Calculated properties

[DFT-HSE06] (11-20)-oriented rhombohedral ordered In0.75Al0.25N surface (R-3m), 8.0 Å film: calculated smallest direct gap = 0.303 eV